When cesium palladium fluoride (CsPdF6) (space group R-3m) is calculated with DFT-r2SCAN, the volume is 18.0 Å³/atom.
When Sr2AuZn3Sn4 (space group P-4m2) is calculated with DFT-r2SCAN, the bare Drude plasma energy is 4.31 eV, the minimum unscreened ħω_p over polarizations is 3.36 eV, the αs (opaque sample) is 40 %, the visible light transmittance of a 10 nm film is 20 % and the avg. Im ε_inter for λ from 800 to 2500 nm is 25.